Calculations on C14H18N4Se2 in P-1, #2 with HSE06 hybrid DFT yield a calculated band gap of 3.49 eV.